DFT results

We ran hybrid DFT (HSE06) on orthorhombic NiAu6Cu5(001) (space group Immm) (film 11.9 angstroms in thickness) and found that its calculated E_gap is 0.0 eV.

We ran HISS on rhombohedral HNiOCl(010) (space group R3m) (film 4.9 angstroms in thickness) (remark: doubtful: it includes the strain energy of another functional's geometry) and found that its surface energy per unit area is 0.5 J/m2.

We ran r2SCAN+rVV10 on a neutral vacancy on the Au sublattice in cubic ZrCo4Au (space group F-43m) (24-atom cell, μ_i = μ_i(pure element)) and found that its energy of formation is 2.5 eV.

When an Ag substitutional on Ca in tetragonal ordered Sr0.75Ca0.25F2 (space group I4/mmm) (1-in-4 replacement) is calculated with DFT-PBEsol, the ΔE_sub is 9.5 eV.

When monoclinic Sr2Pt2In(100) (space group C2/c) (film 19.9 angstroms in thickness) is calculated with AM05, the near-Fermi-level density of states (DOS, window half-width ≈ 0.2 eV) is 0.472 states/eV per atom.

We ran DFT (r2SCAN) on the (11-20) surface of UBi2O6 (space group P-3m1) (7.7 Å film) and found that its VBM depth below vacuum is 5.6 eV.

We ran hybrid DFT (HSE06) on a Sn substitutional on Pb in orthorhombic BaPbTi2O6 (space group Amm2) (1-in-4 replacement) and found that its a-axis lattice constant is 3.852 Å, its lattice parameter b is 7.690 Å, its c is 9.302 Å, its mean dopant-site bond length (CN = 8) is 2.644 Å and its per-atom volume change ΔV/V_0 is 2.790 %.

When the (101) surface of Hf5MnSb2 (space group I4/mcm) (12.2 Å film) is calculated with DFT (r2SCAN) (remark: doubtful), the electron work function is 3.7 eV.

We ran MACE-MPA-0 (machine-learned potential) on orthorhombic La4PdPt3P2As2O4 (space group Fmm2) and found that its shear modulus (VRH average) is 33.36 GPa, its modulus of elasticity (Hill average) is 88.97 GPa, its maximum zone-centre phonon frequency ω_max of the modelled cell is 494.2 cm⁻¹, its ν_H is 0.334, its longitudinal sound velocity v_l (polycrystalline) is 3.899 km/s and its aggregate shear-wave velocity V_S is 1.948 km/s.

When neutral antisite Rh on the Al sublattice (8-fold site) in tetragonal Rh5CuAl4 (space group P4/mmm) (40-site supercell) is calculated with DFT-PBEsol, the near-Fermi-level density of states (DOS, window half-width ≈ 0.4 eV) is 0.537 states/eV per atom.

We ran rVV10 on a neutral Ta self-interstitial in monoclinic Ta3RuSe8 (space group Cm) (24-site supercell) (remark: doubtful: it relaxed to a cell whose proportions differ from the given one's by over 8%) and found that its near-Fermi-level density of states (DOS, window half-width ≈ 0.4 eV) is 0.461 states/eV per atom.

We ran CAM-B3LYP on cubic NaRa2O6At (space group Fm-3m) and found that its calculated ε(lowest unoccupied) − ε(highest occupied) is 5.519 eV.

We ran DFT (LDA) on a Si substitutional on Sb (site 1 of 2) in orthorhombic Ba3Sb2O (space group Pbam) (1-in-16 replacement) (remark: doubtful) and found that its total spin moment per cell is 0.419 μ_B and its largest local spin magnetic moment μ_spin is 0.157 μ_B.

We ran DFT (r2SCAN) on a Na substitutional on Pb in orthorhombic lead dioxide (space group Pnma) (1-in-8 replacement) and found that its a-axis lattice constant is 8.064 Å, its lattice parameter b is 3.555 Å, its c is 5.536 Å, its mean dopant-site bond length (CN = 7) is 2.391 Å and its per-atom volume change ΔV/V_0 is -0.795 %.

We ran DFT (r2SCAN) on orthorhombic Sc3SeS2(100) (space group Immm) (film 7.4 angstroms in thickness) and found that its near-Fermi-level density of states (DOS, window half-width ≈ 0.2 eV) is 0.597 states/eV per atom.

We ran BEEF-vdW on triclinic Mn2FeCo7 (space group P1) and found that its net magnetic moment μ is 2.0 μ_B/atom.